First-principles data

With r2SCAN (VASP), we obtain for arsenic on a gallium site at an antiphase domain boundary lying on (110) in GaAs (gallium arsenide) (F-43m) (laterally displaced from the ideal structure, net charge 0 e (e > 0)) an arsenic Bader net charge at the nearest site to the fault plane of -0.2 e, a shortest arsenic–arsenic interatomic distance for the site closest to the fault of 2.441 angstrom, an off-center displacement of As at the site closest to the fault plane of 1.28 angstrom, an arsenic Bader net charge away from the fault (bulk-like site) of 0.2 e, a closest As–As contact distance (site distant from the fault plane) of 2.599 angstrom and an off-center displacement of As far from the fault of 0.00 angstrom.